Calculated properties

According to HSE03, La2TaNb3Ru6 [No. 107] (remark: doubtful: the cell and its end members may not have kept one structure) has a ΔH_mix relative to LaNb2Ru3 (P4/mmm) and LaTa2Ru3 (P4/mmm) of -2.350 meV per atom.